First-principles data

1. Ti-site co-substituted SrTiO3 perovskite (1 Mg + 1 W, 4-f.u. cell), lowest-energy config. found, stress = 0, SG P-1, pseudocubic a ≤ b ≤ c: PBEsol on r²SCAN+rVV10 geometries (remark: not checked against measurements; its symmetry isn't settled) average Born effective charge of Mg along the a axis 2.76 e, average Born dynamical charge of Mg along b 2.76 e, site-averaged BEC of Mg along c 2.78 e, average Born effective charge of W along the a axis 6.64 e, average Born dynamical charge of W along b 6.64 e, site-averaged BEC of W along c 9.15 e
2. 2H-molybdenum(IV) selenide, N substituting for Se (N(Se)): r²SCAN+rVV10 with HSE06 band edges (remark: this method missed its lab check) acceptor ionization energy (0/-) 0.27 eV, Ec − ε(0/-) 1.12 eV
3. the gas-phase dissociative ionization e⁻ + HfCl(NMe2) → HfCl + NMe2⁺ + 2 e⁻: B2GP-PLYP-D3(BJ)//ωB97X-D3(BJ) (remark: not checked against measurements; the spin-orbit correction may lower a closed shell slightly too much; spin-contaminated; a ground state's spin is unsure; the ion is taken intact, though it has a lower isomer) thermochemical onset at 0 K 13.05 eV
4. dicobalt hexacarbonyl tert-butylacetylene adsorbed on bare Rh(111), coverage 1.01 per nm², reacted: split into Co2C10H10O4 (on Rh) and 2 × CO (on Rh), 1 C-H and 2 Co-C bonds opened and 1 Co-H bond formed: vdW-DF2 (remark: the same calculation in r2SCAN+rVV10 missed its lab check; other products may be lower) ΔE_ads, reactive, from the gas phase (exothermic < 0) -3.54 eV
5. O vacancy in a stack of orthorhombic Hf0.5Zr0.5O2 between W(001) electrodes, in Hf0.5Zr0.5O2 (orthorhombic), d = 6.8 Å from the outer electrode plane at interface 1, bonded neighbors 2 Hf + 1 Zr, 7.5x10^13 cm^-2: r²SCAN (remark: one site in one model; another charge is nearly as low) defect charge q for the Fermi level at that of the electrode 0.00 e, electron transfer to the electrode from the defect (QTAIM/Bader), number of electrons 0.01, shortest distance d(Hf–Zr) across the vacancy site 3.52 angstrom
6. amorphous-phase InGaZnO4, O atom (bonded to 2 Ga and 1 Zn; 3.49 Å from the defect) at an O vacancy (charge +2; the missing O was bonded to 1 In and 2 Zn; nearest metals In at 2.2 Å, Zn at 2.4 Å, Zn at 2.5 Å, Ga at 2.7 Å and Ga at 2.8 Å): r²SCAN (remark: not checked against measurements; a learned potential made the glass; without the cell's charged background, about 0.2 eV higher per unit of positive charge; with the core hole its sign may differ) O 1s XPS binding energy shift (initial-state approximation) referenced to the mean of all O sites in the defect-free film 0.34 eV, ΔEB(O 1s, initial state) with respect to the same site in the defect-free cell 0.22 eV
7. an α-In2Se3-type monolayer of Ga2S3, at +1% biaxial strain, relaxed from a polar start, fourfold metal below and sixfold above: r²SCAN (remark: not checked against measurements) lattice constant 3.644 angstrom, height difference h between the uppermost and lowermost atomic planes 5.86 angstrom, height of the middle anion above the metals' mean 0.327 Å, vertical electric polarisation P_2D (upwards taken as positive) -13.66 pC/m, electrostatic potential difference (top vacuum minus bottom vacuum) -1.543 V, mean in-plane 2D stress (positive if tensile) 1.52 N/m
8. bare CoSi2(111) slab whose topmost trilayer is Si–Co–Si, surface Si atom (bonded to 3 Co and 2 Si, and to Co of the adsorbate; level with the adsorbate-free surface's top heavy atom) beside reacted Co2(CO)8 (split into 2 × C4CoO4 (on Co and Si)), adsorbed at a surface density of 0.91 × 10¹⁴ per cm²: RPBE ΔSCF on r²SCAN+rVV10 geometries (remark: its lab check passed, but had no case like this; other products may be lower) Si 2p3/2 core-level binding energy relative to EF (calibrated against one experimental peak) 99.18 eV, Si 2p3/2 BE shift from the substrate signal -0.32 eV